First-principles data

Q: What does PBEsol give for a neutral palladium antisite on the gold site in Pd$_7$Au$_2$ (P$\bar{3}$1m) (27-site supercell, μ_Au at the Au-rich limit)?
A: The ΔE$_f$ is 0.15 eV.

Task: estimate the HSEsol result for silver on the copper site in Pd$_5$CuIn$_2$ (Pbam) (site fraction 1/4).
Answer: electronic density of states near the Fermi level (within about 0.4 eV) 0.235 states/eV per atom